First-principles data

r²SCAN-D4//ωB97X-D3(BJ) run on gaseous BMe2Br, name: bromodimethylborane (remark: not checked against measurements; the ion is at best metastable) finished: adiabatic electron affinity EA_ad = -0.05 eV, VDE (anion) = 0.81 eV
HSE06-D3(BJ)//r²SCAN+rVV10 run on α-cristobalite SiO2(101) with 4.9 single Si-OH groups per nm², reaction O-H* + CoCp2 → O-Co(C5H5)* + CpH (first ligand exchange), 1.63 nm² cell (remark: r2SCAN+rVV10 missed its lab check on barriers; a higher saddle may lie on the way; a spin crossing wasn't calculated; its electronic state is in doubt) finished: effective energy barrier including the desorption step (largest climb from any state to any later state) = 1.18 eV
LAK + defect scattering theory run on Re2Al (No. 139), N_i (remark: not checked against measurements) finished: Tr(Δρ_0)/(3c) (c → 0) = 16.9 μΩ cm per at.%
HSE06 on r²SCAN geometries run on extra In atom in low-density amorphous SiO2, Fermi level at mid-gap (remark: not checked against measurements; the glass is a bond-switching model) finished: charge state with the lowest formation energy = 1 e
r²SCAN+rVV10 run on Y_Hf–V_O complex at the 180° (010) domain wall in orthorhombic Pca2_1 Hf0.5Zr0.5O2, with the tetragonal pattern kept and the polar layers in register, cations ordered in planes that alternate along c, charge +1, defect at (0, 0, 0) and (0.25, -0.25, -0.25) of the non-polar parent's cell, 3-fold O site, one defect per 53 Å² of wall, wall moving with oxygen staying in its cation tetrahedron (remark: not checked against measurements) finished: total barrier to moving the same area of domain wall with no defect present = 0.141 eV
PBEsol on rescaled r²SCAN geometries run on Cu (Fm-3m), P trapped at a vacancy, P next to 12 Cu, including the vacancy's formation, P taken from PH3 with release of H2 (remark: not checked against measurements) finished: dissolution energy neglecting zero-point vibrations = -0.10 eV, dissolution energy with r2SCAN zero-point correction = -0.30 eV
HSE06 on r²SCAN geometries run on reduced-density amorphous InGaZnO4 (ρ = 5.24 g cm⁻³), O atom (bonded to 2 In and 2 Zn; 3.36 Å from the defect) at an O vacancy holding one H (charge -1; as H on metal; the missing O was bonded to 1 In and 2 Zn; nearest metals In at 1.7 Å, Zn at 1.8 Å, Zn at 1.9 Å, Zn at 2.5 Å and Zn at 3.2 Å) (remark: such values missed their lab check; a learned potential made the glass; metals trap two of the electrons, and in HSE06 such forms are almost never as stable as charge +1) finished: oxygen-17 quadrupolar coupling C_Q = 1.98 MHz
r2SCAN meta-GGA run on gallium zinc oxide (amorphous, 2 Ga per 1 Zn), O atom (bonded to 2 Ga and 1 Zn; 3.00 Å from the defect) at an O vacancy (charge +2; the missing O was bonded to 2 Ga and 2 Zn; nearest metals Ga at 1.8 Å, Zn at 2.3 Å, Zn at 2.6 Å, Ga at 2.6 Å and Zn at 3.0 Å) (remark: not checked against measurements; a learned potential made the glass; includes a lasting rearrangement of the glass; without the cell's charged background, about 0.2 eV higher per unit of positive charge; with the core hole its sign may differ) finished: initial-state O 1s core-level binding energy shift relative to the O average in the defect-free film = 0.67 eV, initial-state oxygen 1s core-electron binding energy minus that of the same atom without the defect = 0.19 eV